LAK on r²SCAN geometries gives a Zn atom (bonded to 4 O; 3.55 Å from the defect) at an O vacancy (charge +2; the missing O was bonded to 3 In; nearest metals In at 2.1 Å, In at 2.2 Å, In at 2.6 Å, In at 2.7 Å and Zn at 3.6 Å) in amorphous phase of In-Ga-Zn-O with 3:1:2 cation stoichiometry (remark: such values missed their lab check; a learned potential made the glass) a QCC C_Q for Zn-67 of 24.9 MHz.
HSE06 on r²SCAN geometries predicts that a Zn atom (bonded to 4 O; to 3 O without the defect; 3.47 Å from the defect) at an O vacancy holding one H (charge -1; as H on metal; the missing O was bonded to 1 In, 1 Ga and 2 Zn; nearest metals Zn at 1.9 Å, Zn at 2.1 Å, In at 2.7 Å, Ga at 2.7 Å and Zn at 3.1 Å) in InGaZnO4 (amorphous) (remark: such values missed their lab check; a learned potential made the glass; metals trap two of the electrons, and in HSE06 such forms are almost never as stable as charge +1) has a QCC C_Q for Zn-67 of 7.8 MHz.
r²SCAN with semicore states gives a Zn atom (bonded to 4 O at 1.93 to 2.03 Å) in amorphous In-Ga-Zn oxide (In:Ga:Zn = 5:1:6) (defect-free, quenched sample 1) (remark: such values missed their lab check; a learned potential made the glass) a QCC C_Q for Zn-67 of -14.1 MHz.
r2SCAN gives a Zn atom (bonded to 4 O; 3.98 Å from the defect) at an O vacancy holding one H (charge +1; as H on metal; the missing O was bonded to 1 In, 1 Ga and 2 Zn; nearest metals Zn at 2.0 Å, Zn at 2.0 Å, In at 2.2 Å, Ga at 2.5 Å and Zn at 3.4 Å) in amorphous phase of In-Ga-Zn-O with 1:1:2 cation stoichiometry (remark: such values missed their lab check; a learned potential made the glass) a QCC C_Q for Zn-67 of 24.2 MHz and a quadrupolar asymmetry parameter ηQ of 0.56.
LAK on r²SCAN geometries gives a Zn atom (bonded to 4 O at 1.94 to 2.07 Å) in amorphous In-Zn-O with In:Zn = 1:2 (defect-free, quenched sample 1) (remark: such values missed their lab check; a learned potential made the glass) a QCC C_Q for Zn-67 of 20.6 MHz.
HSE06 on r²SCAN geometries predicts that a Zn atom (bonded to 5 O; to 4 O without the defect; 2.43 Å from the defect) at interstitial H (charge +1; as a hydroxyl; nearest metals Zn at 2.3 Å, Zn at 2.4 Å, Zn at 2.4 Å, Zn at 2.6 Å and Zn at 2.7 Å) in amorphous phase of In-Ga-Zn-O with 1:1:4 cation stoichiometry (remark: such values missed their lab check; a learned potential made the glass; includes a lasting rearrangement of the glass) has a QCC C_Q for Zn-67 of -13.0 MHz.
LAK on r²SCAN geometries predicts that a Zn atom (bonded to 4 O; 3.66 Å from the defect) at an O vacancy (charge +2; the missing O was bonded to 2 Ga and 1 Zn; nearest metals Zn at 2.7 Å, Ga at 2.7 Å, Ga at 3.1 Å, Zn at 3.7 Å and Ga at 3.8 Å) in amorphous Ga-Zn-O with Ga:Zn = 1:1 (remark: such values missed their lab check; a learned potential made the glass) has a QCC C_Q for Zn-67 of -12.4 MHz.
r2SCAN predicts that a Zn atom (bonded to 4 O; 2.33 Å from the defect) at interstitial H (charge +1; as a hydroxyl; nearest metals Zn at 2.3 Å, Ga at 2.4 Å, Ga at 2.8 Å, Zn at 3.0 Å and Zn at 3.1 Å) in amorphous Ga-Zn oxide (Ga:Zn = 1:2) (remark: such values missed their lab check; a learned potential made the glass; includes a lasting rearrangement of the glass) has a QCC C_Q for Zn-67 of 22.5 MHz and a quadrupolar asymmetry parameter ηQ of 0.53.